Simulation summary

Q: What does r2SCAN + spin-orbit coupling + Boltzmann transport with a constant relaxation time give for Pd<sub>5</sub>Bi<sub>2</sub> (C2/m) (r²SCAN geometry, b < c < a setting) (remark: the same calculation in r2SCAN missed its lab check on Hall coefficients for a constant mean free path)?
A: The ordinary ⟨R<sub>H</sub>⟩ (295 K, B → 0, orientation average) is 1.42 ×10⁻¹⁰ m³/C.